With r2SCAN meta-GGA, we obtain for TbCuAl (space group P6̄2m, #189) a K0 of 88 GPa. With r2SCAN+rVV10, we obtain for anti-Ruddlesden–Popper Ca₄Bi₂O a K0 of 51 GPa. Calculations on Cs2CdSnSe4 (space group I-42m) with r2SCAN+rVV10 yield a K0 of 23 GPa. With r2SCAN+rVV10, we obtain for Hg₃ZnS₄ (space group I4̄2m, #121) a K0 of 66 GPa.